Computed values

| Compound | System | Functional | Remark | Ionisation energy of occupied level 8, counted from the highest, degenerate levels grouped [eV] | Ionisation energy of occupied level 9, counted from the highest, degenerate levels grouped [eV] | Ionisation energy of occupied level 10, counted from the highest, degenerate levels grouped [eV] | Ionisation energy of occupied level 11, counted from the highest, degenerate levels grouped [eV] | Ionisation energy of occupied level 12, counted from the highest, degenerate levels grouped [eV] |
|---|---|---|---|---|---|---|---|---|
| gaseous Al(vinyl)Cl2 | name: dichloro(vinyl)aluminium | G0W0@ωB97X-D3(BJ)//ωB97X-D3(BJ) | not checked against measurements | 15.2 | 16.4 | 19.4 | 24.6 | 25.1 |